DFT results

WC predicts that AgScSnO4 [I-4, No. 82] has a formation enthalpy of -1.7 eV/atom.

hybrid DFT (HSE06) gives Hf2NiAl3 [R-3m, No. 166] a cell volume per atom of 16 Å³ per atom.

vdW-DF3-opt1 predicts that ZrSi2-type hafnium disilicide (at 16 GPa) has a DOS within ~0.2 eV of EF of 0.188 states/eV per atom.

rVV10 gives Mg2Al2S3Te2 [P-3m1, No. 164] (-0.8% biaxial strain in the (0001) plane) an energy relative to the unstrained structure of 1.084 meV atom⁻¹ and a half-trace of the in-plane stress tensor (compression negative) of -0.894 GPa.